DFT results

crystal; symmetry; system; method; remark; surface energy γ [J/m2]
Hg5S3Se2; C2; (100) surface, 14.2 Å thick; r2SCAN meta-GGA; doubtful: it includes the strain energy of another functional's geometry; 0.28
BaPo; Fm-3m; (110) surface, 10.0 Å thick; DFT (PBEsol); -; 0.51
Mn2Ag2AlS6; C2/m; (010) surface, 15.2 Å film; HSE06 hybrid DFT; doubtful: it includes the strain energy of another functional's geometry; 0.29
AlPdCaSi2; I-4m2; (100) surface, 6.1 Å thick; DFT-LDA; doubtful: it includes the strain energy of another functional's geometry; 1.36